Q: What does PBEsol give for the LaO2TeY (100) surface (I4mm) (4.0 Å film)?
A: The electron affinity is 1.92 eV.

Task: estimate the PBEsol result for the Cu8Pd (100) surface (I4/mmm) (7.6 Å film).
Answer: surface energy 1.92 J/m²

Q: What does HISS give for a neutral Pt-site vacancy (site 4 of 4) in HfMn2Pt9 (P4/mmm) (24-atom cell)?
A: The density of states within about 0.4 eV of the Fermi level is 0.376 states/eV per atom, the spin polarisation near the Fermi level is 3.84 %, the net spin moment of the cell is 22.12 μB and the largest spin moment on one atom is 4.477 μB.

Task: estimate the PET-MAD-S 1.6+D3(BJ) (machine-learned potential) result for a neutral Ca antisite on the Y site in AgCaS3Y (P2_1/m) (24-atom cell, from the pure elements).
Answer: defect formation energy 1.72 eV

Q: What does PBEsol+DMFT give for Mn substituting for Ta (site 1 of 2) in TiTaC2 (R-3m) (25% Mn)?
A: The largest lasting moment of a d shell in the paramagnet is 1.734 μB and the largest instantaneous moment of a d shell is 2.409 μB.

Q: What does HSE06+D3 give for Se8Sn3Zr (P2/m)?
A: The mean spacing of the layers is 6.355 Å.

Q: What does r2SCAN give for the (001) surface of Sr2Rh3Sb4 (Fmmm) (6.6 Å film)?
A: The work function is 3.70 eV.

Task: estimate the DD-PBE0 result for a neutral Te-site vacancy in PbRb2Te2 (Ibam) (30-atom cell).
Answer: calculated widest gap near the Fermi level 1.598 eV and calculated gap between filled and empty levels 1.598 eV